Computed values

formula & space group & system & theory & theoretical smallest direct gap [eV] \\
\hline
WMo3S8 & P-6m2 & +1% biaxial strain in the (0001) plane & LAK & 1.598 \\